According to Stillinger-Weber (force field), ordered Cd0.4Hg0.6Te (R3m, no. 160) (remark: without LO-TO splitting) has a highest zone-center phonon frequency of 198 cm-1. At the optB88-vdW level, AuIrS2 (R-3m, no. 166) (remark: without LO-TO splitting) shows a highest zone-center phonon frequency of 438 cm-1. At the DFT-PBEsol level, NaLiH4O2BrI (Pm) (remark: without LO-TO splitting) shows a highest zone-center phonon frequency of 3345 cm-1. At the SOGGA level, CoPd3 (P4/mmm, no. 123) (remark: without LO-TO splitting) shows a highest zone-center phonon frequency of 258 cm-1.